{"compound": "bare monoclinic HfO2(-111) slab", "system": "one impact of a neutral 25 eV Ar atom, 75° from the surface normal, b = 1.67 Å from Hf (0.9 Å below top) and b = 1.94 Å from O (0.4 Å below top), T_slab = 0 K, at the peak-force instant of the projectile", "method": "r²SCAN molecular dynamics", "remark": "the total energy wasn't well conserved; one trajectory, not a mean", "kinetic energy of the projectile [eV]": 21.28}
{"compound": "β-Si3N4(0001) covered with OH (6.0 nm⁻²) and NH (6.0 nm⁻²)", "system": "one impact of a neutral 25 eV Ar atom, normal incidence, aimed 0.1 Å from the highest Si atom, on a line passing 0.96 Å from O 1.2 Å above the top and 1.84 Å from H 1.1 Å above the top, slab at 0 K, depth measured below the host's highest atom, negative above it", "method": "r²SCAN molecular dynamics", "remark": "the total energy wasn't well conserved; one trajectory, not a mean", "kinetic energy of the projectile (at 1.2 fs) [eV]": 25.01, "kinetic energy of the projectile (at 7.1 fs) [eV]": 24.85, "kinetic energy of the projectile (at 13 fs) [eV]": 23.48, "kinetic energy of the projectile (at 19.1 fs) [eV]": 17.82, "kinetic energy of the projectile (at 20.3 fs) [eV]": 16.28, "kinetic energy of the projectile (at 27.1 fs) [eV]": 10.77}